DFT results

4H-silicon carbide, pair made of a scandium dopant on a silicon site and a phosphorus dopant on a carbon site (ScSi–PC), on the quasi-cubic site of C and the quasi-cubic site of Si, net spin 1 μB at charge +1 and 0 μB at charge 0
functional: HSE06 hybrid DFT
remark: such values missed their lab check
relaxation energy (charge +1, from the geometry of charge 0): 0.32 eV
Huang Rhys factor (charge +1, from the geometry of charge 0): 5.3
effective phonon energy (charge +1, along the +1/0 configuration coordinate): 51 meV
relaxation energy (charge 0, from the geometry of charge +1): 0.41 eV
Huang Rhys factor (charge 0, from the geometry of charge +1): 6.5
effective phonon energy (charge 0, along the +1/0 configuration coordinate): 56 meV

monoclinic ZrO2 in P21/c, As on O's site, on the O site with 3 Zr neighbours at a mean 2.09 Å, net spin 1 μB at charge +2 and 0 μB at charge +1
functional: DD-r2SCAN
remark: it has rearranged away from the named sites; one charge is never the lowest (negative U); such values missed their lab check
relaxation energy (charge +2, from the geometry of charge +1): 1.10 eV
Huang Rhys factor (charge +2, from the geometry of charge +1): 26
effective phonon energy (charge +2, along the +2/+1 configuration coordinate): 36 meV
relaxation energy (charge +1, from the geometry of charge +2): 0.93 eV
Huang Rhys factor (charge +1, from the geometry of charge +2): 29
effective phonon energy (charge +1, along the +2/+1 configuration coordinate): 25 meV

anatase (titanium dioxide), nitrogen dopant on an oxygen site (NO), spin magnetic moments of 1 and 0 μB in charge states 0 and -1, respectively
functional: DD-r2SCAN
remark: one charge is never the lowest (negative U); such values missed their lab check
relaxation energy (charge 0, from the geometry of charge -1): 1.14 eV
Huang Rhys factor (charge 0, from the geometry of charge -1): 20
effective phonon energy (charge 0, along the 0/-1 configuration coordinate): 51 meV
relaxation energy (charge -1, from the geometry of charge 0): 1.19 eV
Huang Rhys factor (charge -1, from the geometry of charge 0): 19
effective phonon energy (charge -1, along the 0/-1 configuration coordinate): 56 meV

wurtzite aluminum nitride in P6_3mc, pair made of an aluminum vacancy defect and a sulfur dopant on a nitrogen site (VAl–SN), total magnetic moment 2 μB for q = 0 and 1 μB for q = -1, metastable configuration at q = -1
functional: HSE06 hybrid DFT
remark: such values missed their lab check
relaxation energy (charge 0, from the geometry of charge -1): 0.76 eV
Huang Rhys factor (charge 0, from the geometry of charge -1): 12
effective phonon energy (charge 0, along the 0/-1 configuration coordinate): 56 meV
relaxation energy (charge -1, from the geometry of charge 0): 0.74 eV
Huang Rhys factor (charge -1, from the geometry of charge 0): 11
effective phonon energy (charge -1, along the 0/-1 configuration coordinate): 59 meV

α-aluminum oxide, molybdenum dopant on an aluminum site (MoAl), spin magnetic moments of 2 and 1 μB in charge states -1 and -2, respectively
functional: r2SCAN meta-GGA
remark: from an extrapolated curve; such values missed their lab check
relaxation energy (charge -2, from the geometry of charge -1): 1.10 eV
Huang Rhys factor (charge -2, from the geometry of charge -1): 18

diamond cubic silicon, pair made of substitutional tellurium and substitutional tin (TeSi–SnSi), spin magnetic moments of 1 and 0 μB in charge states +1 and 0, respectively
functional: HSE06 hybrid DFT
remark: depends on the cell's size; such values missed their lab check
relaxation energy (charge +1, from the geometry of charge 0): 0.01 eV
Huang Rhys factor (charge +1, from the geometry of charge 0): 0.53
effective phonon energy (charge +1, along the +1/0 configuration coordinate): 28 meV
relaxation energy (charge 0, from the geometry of charge +1): 0.01 eV
Huang Rhys factor (charge 0, from the geometry of charge +1): 0.49
effective phonon energy (charge 0, along the +1/0 configuration coordinate): 26 meV

monoclinic hafnia in P2_1/c, pair made of a lutetium dopant on a hafnium site and a lutetium dopant on a hafnium site (LuHf–LuHf), total magnetic moment 1 μB for q = -1 and 0 μB for q = -2, metastable configuration at q = -1
functional: r2SCAN meta-GGA
remark: one charge is never the lowest (negative U); the pair isn't bound at some charges; from an extrapolated curve; such values missed their lab check
relaxation energy (charge -1, from the geometry of charge -2): 0.32 eV
Huang Rhys factor (charge -1, from the geometry of charge -2): 4.9